DFT results

Task: estimate the r²SCAN result for LaBa3B24 in P4/mmm.
Answer: states at the Fermi level 0.050 per eV per atom

Q: What does r2SCAN+rVV10 give for Rb3Pu2ZrSe6 in C2/m?
A: The states at the Fermi level is 0.49 per eV per atom.

Q: What does r²SCAN give for HfNi2B4 in Immm?
A: The states at the Fermi level is 0.40 per eV per atom.

Task: estimate the r²SCAN result for Pt4Pd7Ir in P-3m1.
Answer: states at the Fermi level 1.54 per eV per atom

Task: estimate the r²SCAN result for Ba2CuGa2 in C2/m.
Answer: states at the Fermi level 0.59 per eV per atom

Q: What does r²SCAN give for GaV2Ge2 in Cmce?
A: The states at the Fermi level is 0.53 per eV per atom.

Task: estimate the r²SCAN result for Fe3Y4B6 in C2/m.
Answer: states at the Fermi level 0.28 per eV per atom

Q: What does r²SCAN give for Ir2Rh9Ni in P4/mmm?
A: The states at the Fermi level is 1.11 per eV per atom.

Q: What does r2SCAN+rVV10 give for La8GeSb5 in I-4?
A: The states at the Fermi level is 1.09 per eV per atom.

Q: What does r²SCAN give for Sr2Pt4AgGe3 in P-4m2?
A: The states at the Fermi level is 0.45 per eV per atom.

Q: What does r2SCAN+U give for RuCoMgO6 in P-31c?
A: The states at the Fermi level is 0.27 per eV per atom.

Q: What does r²SCAN give for Rh5Co in P4/mmm?
A: The states at the Fermi level is 1.15 per eV per atom.